First-principles data

r²SCAN+D3(BJ) gives monoclinic HfTeSe (C2/m, No. 12) (remark: doubtful: the gap is so narrow that the bands may be crossed or inverted) a calculated band gap of 0.09 eV.